Simulation summary

1. CHOH on Rh(111) in the presence of preadsorbed EtCp (1.9 ligands/nm²), cell cross-section 1.57 nm^2: rev-vdW-DF2 shortest adsorbate-to-substrate C–Rh bond distance 2.05 Å, internal C-H bond length of the adsorbate 1.11 Å, internal C-O bond length of the adsorbate 1.37 Å, internal O-H bond length of the adsorbate 0.99 Å